Computed values

HSE06 predicts that Mg4CuO5 (I4/mmm) (remark: doubtful) has a computed bandgap of 0.77 eV. HISS predicts that Hf3Pd2NiGaAl2 (Amm2) has a computed bandgap of 0.00 eV. HSE06 predicts that zirconium dibromide (R-3) (remark: doubtful: the cells may differ in a second way, such as a distortion that only some of them made, so their differences needn't come from the stated change) has a computed bandgap of 0.00 eV. PBEsol gives a Sc4AgIn2Ga(10-10) slab (R-3m) (4.2-Å-thick slab) a computed bandgap of 0.00 eV. HISS+SOC predicts that the (010) surface of RbK2SnSb3 (Cm) (8.6 Å film) has a computed bandgap of 0.33 eV. LDA gives the (001) surface of HfCoSi (Pnma) (3.5 Å film) a computed bandgap of 0.00 eV. HSE06 gives a FeB-type titanium monosilicide(110) slab (6.3-Å-thick slab) a computed bandgap of 0.00 eV. Experiment gives bulk TiSi (Pnma) a band gap of 0 eV (metallic, no gap). HISS gives a two-dimensional crystal of YPSe4 (P-1) (2 monolayers) a computed bandgap of 2.50 eV. HSE06 predicts that a Nb2WMo8(001) slab (C2/m) (13.6-Å-thick slab) has a computed bandgap of 0.00 eV. PBEsol gives an Ag2SiTe3(010) slab (P2_1/c) (7.3-Å-thick slab) a computed bandgap of 0.47 eV. HSE06 predicts that a LaRhSi(001) slab (P2_13) (6.3-Å-thick slab) has a computed bandgap of 0.00 eV. Experiment gives bulk LaRhSi (cubic, P213) a band gap of 0 eV (a metal, no gap). r2SCAN predicts that PtPd4Au4 (I4/mmm) has a computed bandgap of 0.00 eV.